Computed values

We ran PBEsol on HSE06 geometries on a C–O defect pair (C(Si)–O(i)) in alpha-quartz SiO2 [#154] (charge +1, spin 1/2, about C1 symmetry, nucleus: Si with 4 O at 1.61 to 1.62 Å, 3.75 Å from the atom with the most spin) and found that its net spin on the atom (in its Voronoi cell) is 0.000 electrons. When MoCp(CO)2 adsorbed on Mo(321) is calculated with rev-vdW-DF2 (remark: this method missed its lab check), the formation energy (against Mo(s), CH4(g), H2O(g) and H2(g)) is 4.69 eV. When L10 PtZn [P4/mmm] is calculated with RPBE (remark: not checked against measurements), the Fermi surface area summed over both spins is 27.8 Å⁻², the mean Fermi velocity is 11.6 ×10⁵ m/s and the density of states at the Fermi level is 0.236 states/(eV atom). We ran rev-vdW-DF2 on atomic O adsorbed on Rh(111) precovered with 6.0 CH3C per nm² (1.01 nm² cell) and found that its shortest bond from adsorbate O to surface Rh is 2.00 Å. We ran HSE06 on r2SCAN geometries on an O atom (bonded to 2 In and 1 Ga; 2.43 Å from the defect) at interstitial H (charge -1; as a hydroxyl; nearest metals Ga at 2.5 Å, In at 2.6 Å, Zn at 2.8 Å, Zn at 2.9 Å and In at 3.1 Å) in InGaZnO4 (amorphous) (remark: such values missed their lab check; a learned potential made the glass; it may ionize in a larger cell; metals trap two of the electrons, and in HSE06 such forms are almost never as stable as charge +1) and found that its quadrupole coupling C_Q of ¹⁷O is 3.49 MHz. When the reaction SiCl2CH3* → SiClCH3* + Cl* on Si-terminated Mo3Si(110) is calculated with rev-vdW-DF2, the Si-Cl distance in the transition state (breaking bond) is 2.45 Å, the magnitude of the transition state's imaginary frequency (rigid slab) is 32 cm-1, the net Bader charge on the adsorbate in the transition state is -0.60 e and the zero-point correction to the forward barrier is -0.02 eV. When NH3 on a (2×2)-O overlayer at fcc hollows on Pt(111), θ_O = 1/4 ML (non-dissociative adsorption, θ = 0.94 nm⁻²) is calculated with r2SCAN+rVV10, the shortest bond from adsorbate N to surface Pt is 2.12 Å and the largest change in N-H bond length on adsorption is 0.004 Å. We ran LAK on r2SCAN geometries on an O atom (bonded to 2 Ga and 1 Zn; 2.77 Å from the defect) at interstitial H (charge -1; as H on metal; nearest metals Zn at 1.7 Å, Ga at 1.9 Å, Ga at 2.5 Å, Ga at 2.8 Å and Zn at 3.1 Å) in amorphous phase of In-Ga-Zn-O with 1:2:1 cation stoichiometry (remark: such values missed their lab check; a learned potential made the glass; usually not the lowest form at this charge; includes a lasting rearrangement of the glass) and found that its quadrupole coupling C_Q of ¹⁷O is 4.76 MHz. When the reaction HfCl4 → HfCl3* + Cl* at a full inhibitor layer of (dimethylamino)trimethylsilane (bound by SiMe3(NMe2) → SiC3H9* + C2H6N*; 0.8 per nm²) on bare noncrystalline HfO2 (surface cell area 1.19 nm², p = 10 Pa) is calculated with transition-state theory on optB88-vdW//r2SCAN+rVV10 (remark: not checked against measurements; from a constrained structure, not a true saddle; one patch of a glass that a learned potential made; the product can fall back, so it assumes a further step that takes 1 s; with estimated vibrations), the log10 of the net rate per site in s⁻¹, ignoring competing reactions (150 °C) is 2.4, the log10 of the net rate per site in s⁻¹, ignoring competing reactions (250 °C) is 2.0 and the log10 of the net rate per site in s⁻¹, ignoring competing reactions (350 °C) is 1.6. When the reaction P=O + H2O → P(OH)-OH of one molecule with one P=O bond in borophosphosilicate glass with three B and two P to 14 Si (modelled as Si28B6P4O75) (lowest found in a search over such bonds) is calculated with rev-vdW-DF2 on r2SCAN+rVV10 geometries (remark: barely checked against measurements; the glass is a bond-switching model; probably about 0.2 eV too low, to judge by coupled cluster on molecules; a higher saddle may lie on the way), the transition-state energy (relative to the free gas and the empty glass) is 0.49 eV. We ran DD-PBE0 on HSE06 geometries on a B–vacancy defect pair (B(Ga)–V(Ga)) in wurtzite GaN [#186] (charge -1, spin 1, about C1 symmetry, nucleus: Ga with 4 N at 1.92 to 1.95 Å, 3.98 Å from the atom with the most spin) (remark: the sign means little, as η is near 1) and found that its quadrupole coupling eQVzz/h of ⁶⁹Ga is -9.75 MHz. When the reaction Mo(NtBu)2(NMe2)2 → Mo(NtBu)2(NMe2)* + NMe2* (Mo(NtBu)2(NMe2)2 = bis(tert-butylimido)bis(dimethylamido)molybdenum) at a full inhibitor layer of butanal (bound by butanal → C4H7O* + ½ H2; 4.0 per nm²) on clean W(110) (surface cell area 1.48 nm², p = 10 Pa) is calculated with transition-state theory on r2SCAN+rVV10 (remark: not checked against measurements; a structure isn't fully relaxed; from a constrained structure, not a true saddle; the final products' energy is unknown; the inhibitors move aside, over an unknown barrier; with estimated vibrations), the log10 of the net rate per site in s⁻¹, ignoring competing reactions (150 °C) is -53.0, the log10 of the net rate per site in s⁻¹, ignoring competing reactions (250 °C) is -44.1 and the log10 of the net rate per site in s⁻¹, ignoring competing reactions (350 °C) is -38.1. When gaseous Co(CO)3(NO)⁻ (doublet, anion of: tricarbonyl(nitrosyl)cobalt) is calculated with ωB97X-D3(BJ), the Hirshfeld charge on the Co atom is -0.14 e, the least positive Hirshfeld charge on one carbonyl ligand is -0.20 e, the most positive Hirshfeld charge on one carbonyl ligand is -0.18 e, the Hirshfeld charge on the nitrosyl ligand is -0.30 e, the Hirshfeld spin population on the Co atom is -0.41 and the lowest Hirshfeld spin population on one carbonyl ligand is 0.04. We ran optB88-vdW//rev-vdW-DF2 on the H2O2 adsorbate on Ir(111) (remark: the same calculation in rev-vdW-DF2 missed its lab check) and found that its adsorption energy (negative if bound) is -0.66 eV and its formation energy (against H2O(g) and H2(g)) is 2.73 eV. When vacant Se site in freestanding monolayer GaSe is calculated with r2SCAN+rVV10 (remark: such values missed their lab check), the transition level above valence band (0/-1) is 1.94 eV, the transition level below conduction band (0/-1) is 0.65 eV, the transition level relative to the vacuum level (0/-1) is -4.14 eV, the transition level above valence band (-1/-2) is 2.67 eV, the transition level below conduction band (-1/-2) is -0.08 eV and the transition level relative to the vacuum level (-1/-2) is -3.41 eV. When a •Si≡SiO2 dangling-bond center close to the interface between SiO2 and (110)-oriented Si0.75Ge0.25 biaxially strained to Si (1.4 Å into the amorphous SiO2 from interface 1, total charge 0, reaction: Si-H → bare Si + H in a nearby bond) is calculated with RPBE (remark: one path at one site in one model; the bonds that change differ from those named; the same calculation in HSE06 missed its lab check), the reaction energy (final less initial state) is 2.32 eV. We ran r2SCAN+rVV10 on tetragonal (P42/nmc) ZrO2 doped with Ca on 3.12% of the cation sites, with compensating vacancies on 1.56% and uncompensated vacancies on 3.12% of the O sites (unstressed, disorder represented by a single Zr31CaO61 quasirandom cell) (remark: this method missed its lab check) and found that its mean static permittivity (at fixed strain) is 45.7, its lowest principal static permittivity (at fixed strain) is 20.1, its middle principal static permittivity (at fixed strain) is 54.1 and its highest principal static permittivity (at fixed strain) is 62.8. We ran transition-state theory on HSE06-D3(BJ)//r2SCAN+rVV10 on the reaction H* + H* → H2(g) (recombinative desorption) at facing atoms of two dimer rows (Ge-H and Ge-H) on otherwise clean silicon (001)-(2×1) surface (2.36 nm² surface cell) (remark: r2SCAN+rVV10 missed its lab check on barriers; a bare dimer is flat rather than buckled in some state; a state with two lone dangling bonds may have a lower, spin-polarized form) and found that its log10 of the rate constant of crossing the barrier in s⁻¹ (400 °C) is -0.9, its log10 of the rate constant of crossing the barrier in s⁻¹ (600 °C) is 2.4, its log10 of the rate constant of crossing the barrier in s⁻¹ (800 °C) is 4.5 and its log10 of the rate constant of crossing the barrier in s⁻¹ (1000 °C) is 6.0. We ran r2SCAN+rVV10 on SrTiO3 (perovskite, 8 f.u. cell, 7 Hf in place of Ti) (single quasirandom supercell with P-1 symmetry at zero stress) (remark: not checked against measurements) and found that its share of O in the valence band edge is 0.95, its share of Ti in the conduction band edge is 0.72, its share of Hf in the conduction band edge is 0.17 and its share of O in the conduction band edge is 0.08. When the aqueous conversion of [Cu(H2PO2)(H2O)5]⁺ (octahedral, doublet, ligand bound by 1 O) to [Cu(H2PO2)(H2O)3]⁺ (square planar, doublet, ligand bound by 1 O) (balanced by liquid water; ligand, in any protonation state: hypophosphite) is calculated with ωB97M-V/SMD//B3LYP-D4 with no outer waters (remark: not checked against measurements), the standard Gibbs energy change at 25 °C is 15.4 kJ/mol. When gallium-doped Hf0.5Zr0.5O2, monoclinic P21/c polymorph, 6.25% cation-site substitution, 1.56% of O sites vacant as compensation (epitaxial constraint: polar phase (001), biaxial strain +1%, orientation of lowest energy for this phase, 1 SQS, Hf15Zr15Ga2O63) is calculated with r2SCAN+rVV10 (remark: not checked against measurements), the energy relative to the polar Pca21 film is -32.7 meV per formula unit. We ran LAK + Boltzmann transport with a constant mean free path on B2 AuLu [#221] (r²SCAN geometry) (remark: not checked against measurements) and found that its transverse orbital magnetoresistance Δρ/ρ (averaged over three axes, with field times mean free path at 100 T nm) is 0.88 %, its transverse orbital magnetoresistance Δρ/ρ (averaged over three axes, with field times mean free path at 1000 T nm) is 22 %, its longitudinal orbital magnetoresistance Δρ/ρ (averaged over three axes, with field times mean free path at 100 T nm) is 0.26 % and its longitudinal orbital magnetoresistance Δρ/ρ (averaged over three axes, with field times mean free path at 1000 T nm) is 6.1 %. When the reaction AlH2(iPr-amd)* → AlH(iPr-amd)* + H* on Al-terminated θ-CuAl2(001) (iPr-amd: N,N'-diisopropylacetamidinate) is calculated with harmonic transition-state theory on r2SCAN+rVV10//rev-vdW-DF2 (remark: the same calculation in rev-vdW-DF2 missed its lab check on barriers), the log10 of the forward rate constant in s⁻¹ (200 °C) is 6.1, the log10 of the forward rate constant in s⁻¹ (300 °C) is 7.8, the log10 of the forward rate constant in s⁻¹ (400 °C) is 8.9, the log10 of the backward rate constant in s⁻¹ (300 °C, per site at unit coverages) is 13.0 and the log10 of the reaction probability per collision from the gas (300 °C) is 0.0. We ran r2SCAN meta-GGA on a freestanding (100) thin film (t = 1.1 nm) of CoSi [#198] (20 atomic planes, top and bottom both Co/Si-terminated, each 0.87 Å from the next Co/Si layer inward as cut, ordered overlayer of 5.2 H adatoms per nm² on the upper surface) (remark: this method missed its lab check on elements' work functions; magnetic here, unlike the bulk, perhaps spuriously) and found that its work function (mean of the top and bottom faces) is 4.48 eV. We ran DFT (PBEsol) on Pt9Sc5Si7 [#174] (r²SCAN geometry) and found that its mean Fermi velocity is 2.55 ×10⁵ m/s. We ran scalar-relativistic r2SCAN on a free pair of neutral barium and gold atoms (most stable electronic state found) and found that its energy of the next electron configuration found above the lowest (1.6 Å apart) is 0.40 eV, its energy of the next electron configuration found above the lowest (1.8 Å apart) is 0.10 eV, its energy of the next electron configuration found above the lowest (2 Å apart) is 0.20 eV, its energy of the next electron configuration found above the lowest (2.2 Å apart) is 0.48 eV and its energy of the next electron configuration found above the lowest (2.4 Å apart) is 0.70 eV. When [Ag(S2O3)(H2O)]- (solvent: water) (linear, singlet, ligand bound by 1 S; ligand, in any protonation state: thiosulfate) is calculated with ωB97M-V/SMD//B3LYP-D4 with 12 explicit outer waters, the total intrinsic atomic orbital charge on the outer waters is -0.16 e. We ran HSE06 on r2SCAN+rVV10 geometries on iron-doped ZrO2, monoclinic P21/c polymorph, 12.5% cation-site substitution, 3.12% of O sites vacant as compensation (unstressed, disorder represented by a single Zr28Fe4O62 quasirandom cell) (remark: not checked against measurements) and found that its calculated band gap (counting any defect levels) is 3.79 eV. We ran DD-RSH-CAM on Ag in an interstitial position (Ag(i)) in beta-Ga2O3 (remark: a lower state may be missing; a further charge may be stable; this method missed its lab check) and found that its lowest stable charge is 0.00 e. When Y-V co-doped m-ZrO2 (P21/c), 3.12 cat% Y and 3.12 cat% V (unstressed, disorder represented by a single Zr30YVO64 quasirandom cell) is calculated with HSE06 hybrid DFT (remark: not checked against measurements), the shortest edge of the pseudocubic cell is 5.153 Å, the middle edge of the pseudocubic cell is 5.180 Å and the longest edge of the pseudocubic cell is 5.351 Å. When hydroxylated rutile SnO2(110), with 4.7 terminal OH and 4.7 bridging OH per nm², after adsorbing 6.2 HF per nm² (1.29 nm² cell) is calculated with RPBE//r2SCAN+rVV10 (remark: sensitive to the slab's thickness), the shift of the vacuum level from the unmodified surface (against the potential deep in the slab) is 0.36 eV. We ran r2SCAN+rVV10 on rescaled rev-vdW-DF2 geometries on a single Ni-for-Mo substitution 1.1 Å under the terminating Si plane of tetragonal MoSi2(112) (remark: the same calculation in rev-vdW-DF2 missed its lab check on pure metals; metastable, as a structure with a displaced host atom lies lower) and found that its substitution energy (Ni taken from ferromagnetic solid Ni, Mo returned to solid Mo) is 1.38 eV and its segregation energy (from the like site 5.0 Å deep, negative if this site is favored) is -0.77 eV.